Computed values

Ga2Al3P4As (space group Imm2, orthorhombic) by GGA-PBEsol => ΔEf -0.47 eV per atom
KErS2 (space group R-3m, rhombohedral), Er-site La (La_Er), 1 in 7 by GGA-PBEsol => a-axis length 4.014 Å, c-axis lattice parameter 21.68 Å, average distance from the dopant site to its 6 nearest neighbors 2.842 Å, lattice volume change on a per-atom basis 1.748 %